{"formula": "Gd2MnFe2", "sg": "Immm", "case": "at 2.5 GPa", "xc": "v2-sregTM", "remark": "doubtful: the cells may be in different spin or electronic states, so their differences needn't come from the stated change", "density of states within about 0.2 eV of the Fermi level [states/eV per atom]": 1.082, "spin polarisation near the Fermi level [%]": 1.52, "largest spin moment on one atom [μB]": 6.983}